| Crystal | Space group | System | Method | Remark | Result |
|---|---|---|---|---|---|
| AlB4Ti | P6/mmm | m/n superlattice, m = 2, n = 2 | HLE17 | - | electronic DOS in a window of about ±0.4 eV centered on the Fermi energy 0.231 states/eV per atom |
| AgAl | P-3m1 | m/n superlattice, m = 4, n = 4 | rSCAN | - | electronic DOS in a window of about ±0.4 eV centered on the Fermi energy 0.286 states/eV per atom |
| GeNiSi | P4/mmm | m/n superlattice, m = 2, n = 2 | r2SCAN | - | electronic DOS in a window of about ±0.4 eV centered on the Fermi energy 0.290 states/eV per atom; isotropic shear modulus μ (Hill approximation) 42.86 GPa; Young's modulus (Voigt–Reuss–Hill average) 116.5 GPa; Hill-averaged Poisson ratio 0.359; polycrystalline longitudinal sound velocity 5.593 km/s; speed of sound (shear waves, polycrystal) 2.624 km/s |
| GeHf6N2Sn | C2/m | m/n superlattice, m = 2, n = 2 | r2SCAN | - | electronic DOS in a window of about ±0.4 eV centered on the Fermi energy 0.401 states/eV per atom |
| MoWPt4 | Pmmn | 2 + 2 superlattice | OFR2 | - | electronic DOS in a window of about ±0.4 eV centered on the Fermi energy 0.559 states/eV per atom |
| PdSbTm | F-43m | - | HSE12 | doubtful: the run may have ended in a false, metastable or unconverged electronic or spin state | electronic DOS in a window of about ±0.4 eV centered on the Fermi energy 1.419 states/eV per atom; spin polarisation near the Fermi level -93.32 %; largest single-site spin moment (m_max) 1.847 μB |
| GaSn2Y2 | Immm | - | MS0 | - | electronic DOS in a window of about ±0.4 eV centered on the Fermi energy 0.492 states/eV per atom |
| B4Ir3Pu2Rh3 | P6/mmm | m/n superlattice, m = 1, n = 1 | LDA | - | electronic DOS in a window of about ±0.4 eV centered on the Fermi energy 1.146 states/eV per atom; spin polarisation near the Fermi level 73.67 %; largest single-site spin moment (m_max) 5.088 μB |